Simulation summary

Sn2ZrTiO6 (P4mm) by PW91 → computed VBM–CBM gap 1.63 eV
monoclinic AlInN$_2$ (Cm) by HSE06@PBE → computed VBM–CBM gap 2.27 eV [observed: Al0.5In0.5N (alloy, wurtzite, P63mc): optical gap = 2.56 eV (film, sputtered on sapphire, degenerate n-type 10^20-10^21 cm-3, Burstein-Moss shifted)]
cristobalite-type AsBO$_4$ by PBEsol → computed VBM–CBM gap 4.38 eV
Ga6SbAs5 (P3m1), +4.5% biaxial strain in the (11-20) plane, other dimensions held by WC → computed VBM–CBM gap 0.00 eV
monoclinic Ge$_4$HfO$_{16}$Si$_2$Sn (C2/m), shear strain of +3% between the [001] and [010] directions by HSE06@PBE → computed VBM–CBM gap 4.02 eV
monoclinic O$_3$Rb$_2$Te (C2/m) by HSE06@PBE → computed VBM–CBM gap 4.83 eV
aluminum chloride (C2/m), +2.4% biaxial strain in the (001) plane by HSE06@PBE → computed VBM–CBM gap 6.51 eV
tetragonal BiBrO by HSE06@PBE → computed VBM–CBM gap 3.07 eV [observed: optical gap = 2.84 eV (Tauc plot)]